DFT results

| crystal | system | method | remark | result |
|---|---|---|---|---|
| thermal ALD of Mo on Mo(111) from MoCl5, then NH3 | doses: 10 Pa for 2 s then 100 Pa for 10 s, with 5 s purges | a mean-field microkinetic model on r²SCAN+rVV10//rev-vdW-DF2 (worse than guessing on published processes) | this model missed its lab check; saturation is unsure, as dense layers rebuild the surface; etching; that may be false, as this functional puts deposition too far uphill | net Mo atom uptake per ALD cycle at 300 °C -1.1 atoms/nm²; net Mo atom uptake per ALD cycle at 400 °C -0.67 atoms/nm² |
| thermal ALD of MoSi2 on Si-terminated tetragonal MoSi2(112) from Mo((CH3)3CN)2(N(CH3)2)2, then Si2Cl6, then H2 | doses: 10 Pa for 2 s then 100 Pa for 10 s then 100 Pa for 10 s, with 5 s purges | a mean-field microkinetic model on RPBE//rev-vdW-DF2 (worse than guessing on published processes) | this model missed its lab check; growth from the precursor alone may be false; the model has no sink for the precursor's carbon, so any that stays limits growth; some by-products' volatility is assumed; saturation is unsure, as dense layers rebuild the surface; no growth of MoSi2; that may be false, as this functional puts deposition too far uphill | net Mo atom uptake per ALD cycle at 100 °C 0.00 atoms/nm²; net Si atom uptake per ALD cycle at 100 °C 0.00 atoms/nm²; net Mo atom uptake per ALD cycle at 200 °C 0.00 atoms/nm²; net Si atom uptake per ALD cycle at 200 °C 0.00 atoms/nm²; net Mo atom uptake per ALD cycle at 300 °C 0.00 atoms/nm²; net Si atom uptake per ALD cycle at 300 °C 0.00 atoms/nm² |
| thermal ALD of Mo3Si on Si-terminated Mo3Si(110) from Mo(C6H6)2, then Si2H6 | doses: 10 Pa for 2 s then 100 Pa for 10 s, with 5 s purges | a mean-field microkinetic model on rev-vdW-DF2 (worse than guessing on published processes) | this model missed its lab check; the model has no sink for the precursor's carbon, so any that stays limits growth; no growth of Mo3Si, with solid C favoured; that may be false, as this functional puts deposition too far uphill | net Mo atom uptake per ALD cycle at 400 °C 0.00 atoms/nm²; net Si atom uptake per ALD cycle at 400 °C 0.00 atoms/nm² |